First-principles data

DFT-PBEsol predicts that MnAl2B2 (P4/mbm) has a lowest optical phonon frequency at Γ (imaginary shown as negative) of 208.4 cm^-1.
MACE-MPA-0 (machine-learned potential) gives tetragonal Cs5AuO2Se (P4/mmm) a lowest optical phonon frequency at Γ (imaginary shown as negative) of 18.12 cm^-1.
rev-vdW-DF2 predicts that CO2-III (Cmce) has a lowest optical phonon frequency at Γ (imaginary shown as negative) of 60.07 cm^-1.
As measured, MgP2O6 (amorphous) has a refractive index of 1.4974 (at 546.1 nm). DFT-PBEsol predicts that MgP2O6 (P-31m) has a lowest optical phonon frequency at Γ (imaginary shown as negative) of 282.6 cm^-1, a relative permittivity εr (electronic contribution, averaged over directions) of 3.205, an orientationally averaged refractive index in the long-wavelength limit of 1.790 and an optical anisotropy Δn (ne − no) of -0.148.
DFT-PBEsol predicts that trigonal Li9Mg2ZnO3 (P-3m1) has a lowest optical phonon frequency at Γ (imaginary shown as negative) of 69.15 cm^-1.
DFT (r2SCAN) predicts that monoclinic Sr3Al2Cd4 (C2/m) has a lowest optical phonon frequency at Γ (imaginary shown as negative) of 34.80 cm^-1.
PET-OMat-S (machine-learned potential) predicts that rhombohedral Sn7Si2C (R3m) has a lowest optical phonon frequency at Γ (imaginary shown as negative) of -146.1 cm^-1.
MACE-MPA-0 (machine-learned potential) gives cubic NiAlSn (F-43m) a lowest optical phonon frequency at Γ (imaginary shown as negative) of 194.5 cm^-1.
SevenNet-0 (machine-learned potential) gives trigonal In3Ga3N5As (P3m1) a lowest optical phonon frequency at Γ (imaginary shown as negative) of 34.16 cm^-1.
DFT-PBEsol gives cubic TiCoPtZn (F-43m) (remark: not the ground state) a lowest optical phonon frequency at Γ (imaginary shown as negative) of 160.8 cm^-1.
PET-OMat-S (machine-learned potential) predicts that tetragonal W3Mo3Pt2 (P-4m2) has a lowest optical phonon frequency at Γ (imaginary shown as negative) of 94.26 cm^-1.
MACE-MPA-0 (machine-learned potential) gives tetragonal Ru3Co3Pt2Ni2 (P4mm) a lowest optical phonon frequency at Γ (imaginary shown as negative) of 55.15 cm^-1.